Crystal & Space group & Functional & Remark & Formation energy referenced to the P$\bar{6}$m2 phases of BN and AlN [meV per atom] \\
\hline
AlB5N6 & P-62m & DFT (LDA) & doubtful: it includes the strain energy of another functional's geometry & 161.1 \\
orthorhombic AlBN$_2$ & Amm2, #38 & r2SCAN+rVV10 & doubtful: the cell and its end members may not have kept one structure & 211.6 \\